[r²SCAN] tetragonal ordered In₀.₇₅Ga₀.₂₅Te [I422], +3% (001) biaxial strain: strain normal to the (001) plane = -1.260 %
[GGA-PBE] tetragonal Y₂PtZn [P4/mmm], -0.5% (001) biaxial strain: strain normal to the (001) plane = 0.525 %
[GGA-PBEsol] tetragonal NbP [I4₁md], -1% (001) biaxial strain: strain normal to the (001) plane = 1.068 %
[GGA-PBEsol] tetragonal Sr₂ZrTiO₆ [P4/mcc], +3% (001) biaxial strain: strain normal to the (001) plane = -1.611 %
[GGA-PBEsol] tetragonal TiWRu₂ [P4/mmm], +3% (001) biaxial strain: strain normal to the (001) plane = -3.065 %
[GGA-PBEsol] AgCoAl [I4mm], +1.5% biaxial strain in the (001) plane: strain normal to the (001) plane = -2.046 %
[GGA-PBEsol] tetragonal SrPbZr₂O₆ [I-42m], -3% (001) biaxial strain: strain normal to the (001) plane = 2.022 %
[GGA-PBEsol] tetragonal Cs₂SnPbCl₆ [P4/mmm], +1% (001) biaxial strain: strain normal to the (001) plane = -0.288 %
[DFT-LDA] tetragonal CoNiSnSi [P4mm], -1% (001) biaxial strain (remark: doubtful): strain normal to the (001) plane = 1.688 %
[GGA-PBE] tetragonal ordered PbS₀.₂Te₀.₈ [I4/mmm], +1.5% (001) biaxial strain: strain normal to the (001) plane = -0.226 %
[PBE+D3(BJ)] tetragonal GaVS₂Se₂ [P-4m2], -3% (001) biaxial strain: strain normal to the (001) plane = 1.988 %
[GGA-PBEsol] tetragonal ordered In₀.₅Ga₀.₅Te [I4/mcm], +3.6% (001) biaxial strain: strain normal to the (001) plane = -1.801 %